Relaxed structures from a DFT study of an extra O atom in amorphous Ta36Si14N50

They can include metastable forms, forms that only their symmetry keeps from distorting, and reference structures, such as a clean host or a free molecule. Many lattices were held, and may come from another functional. Learned potentials proposed many of the starting structures, and made any amorphous part.

A cell of the glass with one added O atom (56 N, 1 O, 16 Si and 40 Ta atoms), relaxed in r2SCAN:
113
Lattice="10.7636 0.2143 0.0063 0.2083 11.085 0.1058 0.0055 0.1071 11.3319" pbc="T T T"
N 0.245 1.322 0.212
N 4.641 3.751 0.18
Si 8.27 5.697 0.237
N 2.915 5.928 0.172
N 0.648 8.531 0.16
Ta 1.175 4.942 0.277
N 5.544 1.04 0.481
Ta 2.24 1.921 0.495
Ta 4.545 7.181 0.501
Ta 9.315 8.27 0.922
N 9.235 10.399 0.887
N 2.632 10.75 0.873
Ta 0.583 10.406 0.997
Si 8.162 2.272 1.542
N 1.245 3.404 1.615
Ta 6.347 9.014 1.724
Si 4.623 4.22 1.838
N 5.322 5.799 1.926
Si 9.954 5.941 1.891
N 3.504 1.852 2.148
Ta 1.092 7.58 2.155
N 3.194 8.142 2.176
N 4.846 10.287 2.225
Ta 10.565 2.166 2.345
Si 3.162 9.883 2.337
Ta 5.565 0.966 2.467
Ta 7.265 6.391 2.495
N 8.091 8.429 2.651
Ta 8.865 10.953 2.815
N 5.513 3.162 2.95
N 3.345 4.695 2.987
Si 2.172 1.332 3.116
Si 7.2 3.653 3.07
Ta 1.186 4.692 3.287
Ta 3.995 6.708 3.296
N 10.11 3.537 3.823
N 2.677 10.797 3.799
N 5.764 7.722 3.893
Ta 9.637 7.707 3.915
Ta 0.618 10.103 3.87
N 7.065 0.428 4.055
N 10.122 0.907 4.053
Si 9.004 4.876 4.063
N 1.913 2.625 4.301
Ta 3.833 3.176 4.32
N 8.073 6.344 4.454
Ta 7.149 9.306 4.463
N 9.334 9.664 4.52
O 4.531 1.227 4.637
Ta 8.702 2.14 4.825
Ta 1.579 7.318 5.064
N 1.681 5.242 5.217
N 3.639 7.011 5.297
Si 5.084 7.893 5.568
N 1.777 9.33 5.596
N 5.307 9.674 5.624
Ta 0.326 3.747 5.733
Ta 3.45 10.804 5.834
Ta 6.201 0.51 5.925
N 4.323 4.105 5.901
N 10.45 7.556 5.914
N 7.092 2.363 6.256
Ta 8.748 6.184 6.372
N 10.045 2.237 6.493
Ta 9.382 9.454 6.522
N 1.993 0.915 6.58
N 7.134 4.986 6.709
Ta 2.868 5.401 6.834
N 8.151 10.996 7.142
Si 0.406 0.956 7.233
Ta 5.77 3.636 7.212
N 5.476 7.408 7.212
Ta 6.854 9.077 7.206
N 4.509 0.89 7.278
N 10.149 4.999 7.315
Si 1.605 9.359 7.338
N 2.001 3.563 7.356
Ta 8.535 3.467 7.485
N 3.293 9.553 7.58
N 10.93 10.597 7.6
Ta 0.438 6.63 7.832
Ta 2.972 1.915 8.242
Si 8.02 1.053 8.361
Ta 6.603 6.144 8.357
Si 8.66 7.698 8.524
N 2.974 6.515 8.614
Si 5.493 10.87 8.589
N 4.361 3.375 8.736
N 1.053 8.42 8.688
N 0.86 1.591 8.788
Ta 0.709 4.009 8.836
Ta 4.402 8.452 8.758
N 6.968 3.927 9.081
N 6.484 0.877 9.23
N 9.672 3.343 9.526
N 9.139 0.536 9.656
Ta 10.432 9.767 9.678
N 0.531 5.876 9.809
Ta 3.968 5.167 9.857
Si 10.351 1.768 9.974
N 5.458 6.603 10.068
N 8.973 8.581 10.141
N 3.532 1.343 10.177
Ta 5.503 2.579 10.322
Si 8.21 3.863 10.316
Ta 1.933 7.491 10.298
N 1.969 3.617 10.373
Ta 7.04 7.912 10.581
N 3.577 8.763 10.623
N 6.353 9.859 11.11
Ta 4.428 10.697 11.115
Ta 7.401 0.314 11.226
N 7.57 2.54 11.213

A cell of the glass after its guest was taken out (56 N, 16 Si and 40 Ta atoms), relaxed in r2SCAN:
112
Lattice="10.7636 0.2143 0.0063 0.2083 11.085 0.1058 0.0055 0.1071 11.3319" pbc="T T T"
N 0.256 1.32 0.223
N 4.652 3.761 0.166
Si 8.27 5.701 0.231
N 2.921 5.925 0.16
N 0.646 8.535 0.168
Ta 1.191 4.932 0.28
N 5.54 1.041 0.453
Ta 2.248 1.915 0.512
Ta 4.549 7.199 0.494
Ta 9.312 8.277 0.92
N 9.239 10.406 0.891
N 2.648 10.754 0.895
Ta 0.59 10.409 1.012
Si 8.18 2.277 1.542
N 1.268 3.395 1.631
Ta 6.348 9.024 1.706
Si 4.64 4.237 1.818
N 5.327 5.816 1.917
Si 9.96 5.944 1.881
N 3.533 1.855 2.184
Ta 1.089 7.585 2.156
N 3.198 8.157 2.18
N 4.881 10.307 2.248
Si 3.199 9.894 2.348
Ta 10.585 2.162 2.359
Ta 5.591 1.005 2.453
Ta 7.268 6.401 2.488
N 8.083 8.438 2.643
Ta 8.86 10.963 2.816
N 5.532 3.185 2.932
N 3.348 4.705 2.954
Si 7.219 3.665 3.06
Si 2.218 1.317 3.166
Ta 1.199 4.692 3.283
Ta 3.992 6.717 3.289
N 10.127 3.542 3.828
N 2.71 10.777 3.82
N 5.766 7.718 3.897
Ta 9.629 7.726 3.907
Ta 0.621 10.11 3.885
N 6.997 0.435 4.045
N 10.12 0.912 4.063
Si 9.02 4.888 4.055
N 1.933 2.618 4.328
Ta 3.835 3.209 4.29
N 8.078 6.35 4.443
Ta 7.132 9.315 4.457
N 9.317 9.678 4.519
Ta 8.719 2.158 4.832
Ta 1.567 7.31 5.064
N 1.686 5.236 5.206
N 3.628 7.022 5.288
Si 5.082 7.889 5.564
N 1.734 9.318 5.606
N 5.302 9.677 5.625
Ta 0.318 3.753 5.744
Ta 6.181 0.537 5.927
N 4.327 4.116 5.891
N 10.434 7.547 5.904
Ta 3.416 10.738 5.889
N 7.123 2.356 6.265
Ta 8.742 6.183 6.361
N 10.057 2.239 6.503
Ta 9.371 9.45 6.519
N 1.984 0.908 6.593
N 7.136 4.977 6.697
Ta 2.864 5.403 6.828
N 8.137 10.988 7.133
Si 0.401 0.942 7.244
Ta 5.761 3.627 7.178
N 5.476 7.395 7.203
Ta 6.841 9.079 7.207
N 4.489 0.878 7.254
N 10.134 4.996 7.328
Si 1.572 9.328 7.35
N 1.993 3.566 7.361
Ta 8.54 3.461 7.491
N 3.263 9.509 7.596
N 10.911 10.585 7.615
Ta 0.427 6.616 7.823
Ta 2.96 1.915 8.238
Si 8.018 1.052 8.354
Ta 6.607 6.129 8.351
Si 8.653 7.695 8.52
N 2.98 6.514 8.608
Si 5.483 10.867 8.581
N 4.364 3.37 8.721
N 1.025 8.401 8.704
N 0.858 1.576 8.798
Ta 0.703 4.01 8.847
Ta 4.405 8.415 8.763
N 6.971 3.929 9.077
N 6.477 0.884 9.211
N 9.674 3.337 9.534
N 9.131 0.535 9.659
Ta 10.431 9.77 9.698
Ta 3.976 5.169 9.849
N 0.536 5.866 9.815
Si 10.353 1.763 9.985
N 5.457 6.603 10.06
N 8.97 8.584 10.139
N 3.519 1.346 10.176
Ta 5.505 2.579 10.309
Si 8.211 3.862 10.317
Ta 1.925 7.489 10.304
N 1.957 3.596 10.385
Ta 7.036 7.911 10.57
N 3.565 8.762 10.62
N 6.357 9.868 11.093
Ta 4.429 10.702 11.102
Ta 7.405 0.318 11.214
N 7.575 2.539 11.214

A cell of the glass with one added O atom (56 N, 1 O, 16 Si and 40 Ta atoms), relaxed in r2SCAN:
113
Lattice="10.7636 0.2143 0.0063 0.2083 11.085 0.1058 0.0055 0.1071 11.3319" pbc="T T T"
N 0.209 1.323 0.23
N 4.632 3.765 0.207
N 2.884 5.932 0.2
N 0.621 8.528 0.168
Ta 1.144 4.946 0.292
Si 8.262 5.692 0.256
N 5.534 1.042 0.52
Ta 2.203 1.926 0.511
Ta 4.524 7.17 0.52
Ta 9.293 8.265 0.936
N 9.208 10.395 0.895
N 2.593 10.739 0.86
Ta 0.552 10.402 1.006
Si 8.145 2.257 1.563
N 1.204 3.405 1.629
Ta 6.31 9.017 1.75
Si 4.594 4.219 1.869
Si 9.936 5.945 1.918
N 5.298 5.801 1.953
N 3.467 1.853 2.131
Ta 1.075 7.575 2.164
N 3.177 8.12 2.185
N 4.791 10.283 2.189
Si 3.109 9.866 2.329
Ta 10.542 2.166 2.371
Ta 7.239 6.399 2.504
Ta 5.527 0.942 2.554
N 8.065 8.439 2.671
Ta 8.847 10.933 2.83
N 5.494 3.169 2.966
N 3.313 4.681 3.001
Si 2.164 1.338 3.134
Si 7.184 3.625 3.092
Ta 1.177 4.692 3.3
Ta 3.946 6.68 3.326
N 2.636 10.789 3.791
N 10.072 3.528 3.852
N 5.73 7.721 3.903
Ta 9.61 7.701 3.938
Ta 0.594 10.081 3.868
N 7.094 0.44 4.089
N 10.12 0.9 4.061
Si 8.965 4.87 4.071
N 1.89 2.623 4.32
Ta 3.845 3.113 4.376
N 8.034 6.342 4.466
Ta 7.129 9.306 4.482
N 9.32 9.658 4.54
N 4.501 1.186 4.63
Ta 8.671 2.093 4.846
Ta 1.55 7.319 5.084
N 1.645 5.241 5.244
N 3.616 6.991 5.324
Si 5.068 7.867 5.58
N 1.772 9.328 5.596
N 5.217 9.67 5.635
Ta 0.297 3.743 5.742
Ta 3.518 10.785 5.77
Ta 6.135 0.552 5.901
N 4.302 4.106 5.939
N 10.423 7.544 5.929
N 7.075 2.346 6.308
Ta 8.723 6.175 6.377
N 10.044 2.226 6.503
Ta 9.355 9.46 6.543
O 1.919 0.915 6.603
N 7.113 4.978 6.733
Ta 2.846 5.403 6.851
Ta 5.747 3.63 7.239
N 5.439 7.421 7.241
Ta 6.806 9.099 7.213
N 8.153 10.97 7.175
Si 0.382 0.947 7.261
N 4.435 0.921 7.308
N 10.124 4.993 7.329
Si 1.597 9.348 7.337
N 1.985 3.554 7.378
Ta 8.518 3.453 7.502
N 3.263 9.622 7.612
N 10.928 10.592 7.588
Ta 0.403 6.636 7.848
Ta 2.989 1.941 8.32
Si 7.999 1.038 8.376
Ta 6.573 6.147 8.372
Si 8.623 7.709 8.525
N 2.952 6.516 8.635
Si 5.466 10.891 8.599
N 1.043 8.422 8.696
N 0.857 1.568 8.805
N 4.342 3.382 8.779
Ta 0.689 4.018 8.848
Ta 4.366 8.486 8.773
N 6.954 3.924 9.102
N 6.461 0.882 9.245
N 9.659 3.336 9.534
N 9.124 0.53 9.668
Ta 10.409 9.757 9.686
N 0.507 5.879 9.824
Ta 3.939 5.172 9.891
Si 10.335 1.761 9.987
N 5.442 6.596 10.089
N 3.519 1.366 10.223
N 8.943 8.586 10.151
Si 8.201 3.859 10.333
Ta 1.92 7.497 10.308
Ta 5.499 2.585 10.372
N 1.954 3.623 10.386
Ta 7.022 7.902 10.602
N 3.571 8.756 10.644
N 6.334 9.847 11.128
Ta 7.374 0.305 11.243
N 7.559 2.539 11.236
Ta 4.417 10.721 11.165

A cell of the glass after its guest was taken out (56 N, 16 Si and 40 Ta atoms), relaxed in r2SCAN:
112
Lattice="10.7636 0.2143 0.0063 0.2083 11.085 0.1058 0.0055 0.1071 11.3319" pbc="T T T"
N 0.215 1.316 0.209
N 4.638 3.769 0.215
Si 8.275 5.686 0.243
N 2.88 5.928 0.199
N 0.621 8.528 0.17
Ta 1.142 4.936 0.283
N 5.549 1.045 0.524
Ta 2.204 1.919 0.514
Ta 4.522 7.169 0.523
Ta 9.294 8.264 0.933
N 9.207 10.392 0.895
N 2.592 10.731 0.867
Ta 0.552 10.407 1.009
Si 8.147 2.255 1.558
N 1.213 3.401 1.636
Ta 6.313 9.014 1.758
Si 4.599 4.218 1.878
Si 9.938 5.946 1.912
N 5.304 5.801 1.959
N 3.464 1.849 2.136
Ta 1.077 7.573 2.162
N 3.176 8.118 2.194
N 4.79 10.282 2.184
Si 3.11 9.863 2.339
Ta 10.538 2.17 2.369
Ta 7.259 6.39 2.488
Ta 5.529 0.938 2.561
N 8.061 8.431 2.676
Ta 8.848 10.934 2.829
N 5.495 3.167 2.974
N 3.316 4.676 3.009
Si 2.163 1.33 3.14
Si 7.188 3.603 3.108
Ta 1.18 4.703 3.292
Ta 3.961 6.685 3.333
N 2.638 10.784 3.796
N 10.072 3.529 3.851
N 5.714 7.746 3.909
Ta 9.612 7.704 3.936
Ta 0.596 10.091 3.884
N 7.092 0.44 4.089
N 10.117 0.904 4.054
Si 8.958 4.872 4.061
N 1.898 2.579 4.363
Ta 3.842 3.108 4.39
N 8.029 6.347 4.463
Ta 7.119 9.313 4.493
N 9.316 9.659 4.542
N 4.506 1.196 4.623
Ta 8.671 2.08 4.865
Ta 1.551 7.319 5.085
N 1.646 5.238 5.233
N 3.613 6.993 5.334
Si 5.054 7.893 5.588
N 1.77 9.322 5.609
N 5.172 9.697 5.642
Ta 0.282 3.74 5.739
Ta 3.462 10.808 5.812
Ta 6.097 0.561 5.886
N 4.309 4.119 5.944
N 10.425 7.543 5.927
N 7.06 2.341 6.322
Ta 8.723 6.183 6.367
N 10.081 2.219 6.495
Ta 9.367 9.471 6.546
N 7.127 4.98 6.739
Ta 2.84 5.397 6.839
Si 0.535 0.918 7.162
Ta 5.746 3.644 7.246
N 5.431 7.443 7.246
Ta 6.799 9.12 7.212
N 8.153 10.968 7.156
N 4.346 0.933 7.297
N 10.116 4.993 7.327
Si 1.587 9.366 7.348
N 1.977 3.526 7.353
Ta 8.529 3.432 7.488
N 3.251 9.647 7.624
N 10.921 10.592 7.61
Ta 0.405 6.632 7.846
Si 7.999 1.031 8.361
Ta 2.966 1.962 8.371
Ta 6.564 6.161 8.365
Si 8.62 7.717 8.517
N 2.94 6.496 8.631
Si 5.439 10.91 8.587
N 1.044 8.415 8.697
N 0.888 1.538 8.779
N 4.353 3.397 8.792
Ta 0.687 4.008 8.835
Ta 4.372 8.505 8.793
N 6.966 3.929 9.101
N 6.449 0.888 9.23
N 9.672 3.314 9.514
N 9.118 0.522 9.658
Ta 10.411 9.757 9.684
N 0.504 5.866 9.817
Ta 3.939 5.178 9.889
Si 10.352 1.734 9.953
N 5.437 6.606 10.085
N 8.942 8.585 10.149
N 3.536 1.372 10.256
Si 8.218 3.851 10.321
Ta 1.914 7.493 10.312
Ta 5.512 2.595 10.383
N 1.957 3.608 10.37
Ta 7.022 7.906 10.6
N 3.563 8.754 10.654
N 6.332 9.844 11.132
Ta 7.377 0.3 11.236
N 7.567 2.54 11.231
Ta 4.421 10.724 11.184

A cell of the glass with one added O atom (56 N, 1 O, 16 Si and 40 Ta atoms), relaxed in r2SCAN:
113
Lattice="10.7636 0.2143 0.0063 0.2083 11.085 0.1058 0.0055 0.1071 11.3319" pbc="T T T"
N 2.875 5.931 0.138
N 0.217 1.364 0.218
N 4.598 3.742 0.175
Si 8.214 5.701 0.227
N 0.614 8.568 0.152
Ta 1.111 4.984 0.271
N 5.529 1.038 0.476
Ta 2.22 1.968 0.467
Ta 4.516 7.169 0.5
Ta 9.267 8.295 0.922
N 9.228 10.44 0.858
N 2.586 10.769 0.862
Ta 0.549 10.433 1.008
Si 8.123 2.236 1.612
N 1.255 3.458 1.631
Ta 6.295 9.003 1.685
Si 4.553 4.203 1.838
N 5.249 5.792 1.914
Si 9.9 5.97 1.87
N 3.493 1.875 2.099
Ta 1.061 7.583 2.109
N 4.802 10.286 2.144
N 3.138 8.145 2.203
Ta 10.588 2.23 2.325
Si 3.124 9.883 2.316
Ta 5.507 0.964 2.514
Ta 7.193 6.419 2.497
N 8.078 8.596 2.647
Ta 8.803 10.865 2.815
N 5.525 3.193 2.939
Si 7.19 3.822 3.001
N 3.294 4.658 2.999
Si 2.174 1.319 3.055
Ta 1.182 4.806 3.237
Ta 3.934 6.675 3.295
N 10.302 3.645 3.837
N 2.66 10.796 3.769
N 5.699 7.698 3.886
Ta 9.659 7.764 3.89
Ta 0.58 10.218 3.895
N 9.945 0.966 4.016
Si 9.075 5.002 4.023
N 7.07 11.208 4.054
O 2.045 2.503 4.272
Ta 3.971 3.08 4.346
N 8.05 6.453 4.431
Ta 7.122 9.152 4.503
N 4.531 1.179 4.596
N 9.332 9.687 4.567
Ta 8.829 2.415 4.84
Ta 1.563 7.36 5.087
N 1.661 5.225 5.174
N 3.612 6.964 5.31
Si 5.041 7.861 5.606
N 1.783 9.339 5.58
N 5.283 9.625 5.668
Ta 0.223 3.87 5.829
Ta 3.484 10.851 5.789
Ta 6.19 0.485 5.855
N 4.321 4.087 5.909
N 10.428 7.564 5.905
N 7.128 2.378 6.112
Ta 8.678 6.237 6.362
N 10.099 2.281 6.531
N 1.997 0.928 6.57
Ta 9.359 9.46 6.552
N 7.115 4.984 6.718
Ta 2.836 5.408 6.809
Si 0.426 0.967 7.248
Ta 5.784 3.587 7.207
Ta 6.819 9.051 7.232
N 8.124 10.965 7.167
N 4.533 0.925 7.277
N 5.414 7.39 7.259
Si 1.612 9.389 7.333
N 1.937 3.588 7.357
N 10.049 5.049 7.364
Ta 8.518 3.462 7.513
N 3.289 9.591 7.595
N 10.927 10.612 7.586
Ta 0.402 6.66 7.826
Ta 2.962 1.933 8.23
Si 8.005 1.046 8.349
Ta 6.565 6.13 8.375
Si 8.627 7.694 8.544
N 2.923 6.49 8.602
Si 5.472 10.89 8.583
N 4.336 3.384 8.731
N 1.049 8.443 8.684
N 0.864 1.586 8.811
Ta 4.384 8.496 8.77
Ta 0.668 4.03 8.864
N 6.94 3.908 9.106
N 6.47 0.881 9.228
N 9.649 3.342 9.548
N 9.123 0.543 9.645
Ta 10.406 9.78 9.669
Ta 3.929 5.168 9.844
N 0.481 5.904 9.803
Si 10.337 1.768 9.977
N 5.42 6.586 10.079
N 8.932 8.61 10.138
N 3.51 1.359 10.164
Ta 5.472 2.572 10.331
Si 8.183 3.843 10.347
Ta 1.9 7.517 10.31
N 1.943 3.652 10.361
Ta 7.001 7.899 10.592
N 3.55 8.767 10.642
N 6.319 9.862 11.08
Ta 4.395 10.735 11.134
Ta 7.373 0.298 11.197
N 7.569 2.518 11.264

A cell of the glass after its guest was taken out (56 N, 16 Si and 40 Ta atoms), relaxed in r2SCAN:
112
Lattice="10.7636 0.2143 0.0063 0.2083 11.085 0.1058 0.0055 0.1071 11.3319" pbc="T T T"
N 2.873 5.929 0.12
N 0.218 1.36 0.238
N 4.603 3.74 0.163
Si 8.198 5.697 0.23
N 0.606 8.561 0.16
Ta 1.114 4.987 0.28
N 5.552 1.042 0.462
Ta 2.224 1.968 0.472
Ta 4.518 7.163 0.505
N 2.588 10.756 0.844
Ta 9.263 8.287 0.93
N 9.229 10.433 0.862
Ta 0.55 10.439 1.02
Si 8.167 2.239 1.615
N 1.311 3.451 1.632
Ta 6.287 8.995 1.675
Si 4.556 4.169 1.831
N 5.228 5.772 1.919
Si 9.891 5.945 1.877
N 3.545 1.876 2.053
Ta 1.064 7.561 2.119
N 4.804 10.288 2.119
N 3.136 8.14 2.203
Si 3.126 9.884 2.304
Ta 10.658 2.224 2.385
Ta 5.525 0.957 2.492
Ta 7.167 6.42 2.498
N 8.071 8.61 2.649
Ta 8.807 10.863 2.815
N 5.561 3.19 2.944
Si 7.224 3.83 2.976
N 3.302 4.616 3.018
Si 2.281 1.389 3.148
Ta 1.224 4.797 3.228
Ta 3.929 6.665 3.299
N 2.664 10.779 3.746
N 10.39 3.63 3.908
N 5.689 7.692 3.883
Ta 9.648 7.765 3.894
Ta 0.588 10.205 3.876
N 9.959 0.962 4.017
Si 9.091 4.995 4.035
N 7.056 11.196 4.053
Ta 4.015 3.055 4.307
N 8.047 6.442 4.422
Ta 7.109 9.152 4.502
N 4.507 1.146 4.564
N 9.333 9.687 4.567
Ta 8.84 2.415 4.854
Ta 1.56 7.35 5.099
N 1.665 5.181 5.17
N 3.61 6.941 5.314
Si 5.028 7.863 5.606
N 1.792 9.328 5.568
N 5.267 9.625 5.655
Ta 3.466 10.861 5.761
Ta 6.185 0.492 5.859
Ta 0.178 3.937 5.884
N 4.272 4.046 5.924
N 10.416 7.555 5.901
N 7.123 2.387 6.093
Ta 8.649 6.257 6.363
N 1.982 0.984 6.503
N 10.106 2.31 6.54
Ta 9.358 9.456 6.556
N 7.095 4.991 6.722
Ta 2.841 5.397 6.821
N 8.12 10.971 7.149
Si 0.429 0.974 7.232
Ta 5.761 3.586 7.199
Ta 6.809 9.06 7.226
N 4.526 0.947 7.267
N 5.388 7.411 7.267
Si 1.608 9.382 7.326
N 1.892 3.609 7.381
N 9.986 5.077 7.423
Ta 8.505 3.46 7.515
N 3.278 9.629 7.591
N 10.926 10.616 7.555
Ta 0.376 6.683 7.831
Ta 2.953 1.948 8.22
Si 8.008 1.045 8.341
Ta 6.537 6.142 8.365
Si 8.614 7.717 8.544
N 2.897 6.473 8.6
Si 5.464 10.906 8.57
N 4.316 3.396 8.725
N 1.06 8.46 8.695
N 0.875 1.547 8.812
Ta 4.377 8.533 8.77
Ta 0.643 4.059 8.898
N 6.93 3.899 9.111
N 6.473 0.879 9.217
N 9.126 0.538 9.641
N 9.653 3.327 9.553
Ta 10.398 9.775 9.667
Ta 3.931 5.165 9.834
N 0.469 5.921 9.821
Si 10.351 1.756 9.984
N 3.523 1.358 10.146
N 5.409 6.592 10.074
N 8.923 8.617 10.15
Ta 5.481 2.572 10.316
Si 8.183 3.836 10.347
Ta 1.9 7.526 10.321
N 1.932 3.643 10.365
Ta 6.995 7.895 10.594
N 3.556 8.764 10.646
N 6.325 9.863 11.076
Ta 4.397 10.75 11.139
Ta 7.385 0.295 11.186
N 7.591 2.506 11.266

A cell of the glass with one added O atom (56 N, 1 O, 16 Si and 40 Ta atoms), relaxed in r2SCAN:
113
Lattice="10.9999 0.1486 -0.1137 0.1466 11.0751 -0.1838 -0.1111 -0.1854 11.3589" pbc="T T T"
N 8.375 6 -0.108
N 5.023 2.117 0.085
Si 10.119 2.519 0.117
N 7.557 0.583 0.287
Si 2.099 3.86 0.316
N 4.575 5.143 0.258
N 9.601 9.675 0.259
N 0.815 2.675 0.358
N 1.653 5.508 0.435
Ta 0.555 8.867 0.582
Ta 5.84 9.115 0.635
Ta 8.69 7.834 0.754
N 2.775 0.529 0.945
Si 6.237 1.3 1.042
Ta 8.206 4.224 1.07
Ta 3.492 6.867 1.054
N 4.082 8.738 1.488
Ta 9.515 0.316 1.567
N 9.356 2.459 1.644
Ta 5.02 3.929 1.683
N 2.954 3.431 1.815
N 1.72 7.791 1.837
N 5.611 11.068 1.789
N 9.771 4.936 1.904
N 6.639 5.315 1.87
N 6.716 2.674 2.032
N 7.298 8.86 2.02
Ta 0.293 6.148 2.072
Ta 1.623 1.978 2.365
N 9.923 7.746 2.358
Ta 3.709 10.433 2.395
Si 0.562 10.474 2.896
N 8.079 0.436 2.971
Ta 6.975 7.004 2.973
Ta 10.297 3.47 3.212
Si 4.496 5.976 3.305
N 1.896 0.256 3.418
Ta 6.661 10.261 3.504
Si 7.345 1.98 3.557
Ta 2.238 7.227 3.812
Ta 2.638 4.215 3.878
N 2.987 9.112 4.066
N 1.088 2.742 4.182
N 6.024 8.426 4.192
N 4.707 10.822 4.201
N 8.846 2.464 4.427
Ta 10.034 8.014 4.37
N 0.15 9.719 4.431
Ta 9.328 0.083 4.543
N 3.827 2.443 4.466
Si 0.28 5.577 4.554
N 8.193 6.722 4.604
N 8.432 9.576 4.722
Ta 2.85 0.573 5.298
Ta 5.579 1.375 5.264
Si 6.086 4.138 5.403
Ta 4.49 8.905 5.469
Ta 4.136 5.988 5.727
Ta 1.53 9.134 5.828
Ta 7.407 8.143 5.876
N 2.792 7.535 6.038
Ta 0.852 3.539 6.075
Si 8.745 2.456 6.225
N 2.597 4.721 6.231
Ta 9.269 5.7 6.214
N 6.081 10.314 6.24
N 9.689 0.905 6.429
Ta 3.872 3.153 6.426
N 7.397 4.509 6.517
N 2.113 1.932 6.624
N 5.545 7.319 6.56
N 9.89 3.708 6.695
N 3.235 10.292 6.66
Ta 1.344 6.335 7.068
Ta 7.672 -0.01 7.168
Ta 9.876 8.496 7.352
N 8.092 7.018 7.492
N 0.628 9.808 7.537
Ta 6.558 2.678 7.701
N 10.495 6.625 7.68
Ta 4.771 0.331 7.812
Ta 6.343 5.835 7.755
Si 10.518 0.304 7.869
O 1.004 3.719 8.151
N 4.428 2.42 8.296
N 9.323 10.441 8.28
N 6.666 0.698 8.653
Ta 2.232 2.254 8.741
Ta 2.343 9.751 8.73
Ta 10.11 3.461 8.75
N 0.262 1.381 8.941
N 3.713 8.335 8.987
N 1.88 6.327 9.069
N 4.815 5.716 9.208
Si 5.148 9.32 9.152
Ta 8.996 6.359 9.312
N 2.908 0.48 9.569
Si 7.553 3.946 9.596
N 10.554 5.005 9.704
Si 3.472 6.793 9.713
Si 7.102 8.217 9.843
Ta 4.867 3.741 9.896
N 2.831 3.355 10.224
Ta 8.499 10.465 10.182
N 1.342 9.341 10.349
Si 0.748 5.931 10.359
N 8.866 3.206 10.57
N 4.974 10.232 10.634
N 10.597 7.212 10.93
Ta 1.027 0.337 11.007
N 10.007 0.694 10.956
Si 3.884 0.552 11.079
Ta 6.227 6 11.063
